First-principles data

Compound & Functional & Remark & ΔG of adsorption at 200 °C and a pressure of 10 Pa, harmonic adsorbate model [eV] & ΔG of adsorption at 300 °C and a pressure of 10 Pa, harmonic adsorbate model [eV] & ΔG of adsorption at 400 °C and a pressure of 10 Pa, harmonic adsorbate model [eV] \\
\hline
adsorbed BHF$_2$ on Ru(0001) & RPBE//rev-vdW-DF2 & the same calculation in rev-vdW-DF2 missed its lab check on binding energies & 0.74 & 0.98 & 1.21 \\
NH$_3$ adsorbed on the Si-terminated CoSi$_2$(111) surface & rev-vdW-DF2 & this method missed its lab check on binding energies & 0.28 & 0.50 & 0.71 \\
adsorbed POF$_3$ on Mo(110) & RPBE//rev-vdW-DF2 & the same calculation in rev-vdW-DF2 missed its lab check on binding energies & 0.50 & 0.75 & 0.99 \\
adsorbed CH$_3$NCH$_2$ on Ir(111) & rev-vdW-DF2 & this method missed its lab check on binding energies & -0.56 & -0.27 & 0.01 \\